| Crystal | System | Functional | Remark | Molecular adsorption energy (negative if bound) [eV] |
|---|---|---|---|---|
| methylated amorphous SiO2 (a model of SiOCH), with 2.8 Si-CH3 and 1.4 OH per nm² | HCOOH adsorbed, 1.45 nm² cell | HSE06-D3(BJ)//r2SCAN+rVV10 | not checked against measurements; one patch of a glass that a learned potential made; the slab may have a lower form | -0.77 |